Simulation summary

Si(111), with one F on each top Si atom, surface F atom (bonded to Si; level with the surface's top heavy atom; one of 9 alike) / r²SCAN ΔSCF on r²SCAN+rVV10 geometries (remark: an idealized termination) / F 1s binding energy (referenced to the vacuum level, calibrated to one measured line): 691.84 eV
Ir(111) (clean surface), F atom (in FN; bonded to N) of reacted NF3 (split into FN (on Ir) and 2 × F (on Ir)), coverage 0.98 per nm² / PBEsol ΔSCF on r²SCAN+rVV10 geometries (remark: its lab check passed, but had no case like this; other products may be lower) / F 1s binding energy (referenced to the Fermi level, calibrated to one measured line): 684.14 eV